DFT results

Formula & Symmetry & System & Method & Result \\
\hline
Bi & P63/mmc & - & DFT (r2SCAN) & lattice parameter along the a axis 5.406 Å; lattice constant c 7.114 Å \\
delafossite CuInO2 & R-3m & Pd substituting for Cu, 1 in 7 & DFT (r2SCAN) & lattice parameter along the a axis 3.297 Å; lattice constant c 17.59 Å; average distance from the dopant site to its 2 nearest neighbors 2.033 Å; ΔV_atom/V_atom 0.338 % \\
RhPt3Zn4 & P4/mmm & - & DFT (r2SCAN) & lattice parameter along the a axis 4.277 Å; lattice constant c 6.057 Å \\
WRh3 & P63/mmc & Co_Rh, 1 out of 18 & DFT-PBEsol & lattice parameter along the a axis 5.421 Å; lattice constant c 4.315 Å; average distance from the dopant site to its 12 nearest neighbors 2.661 Å; ΔV_atom/V_atom -0.950 % \\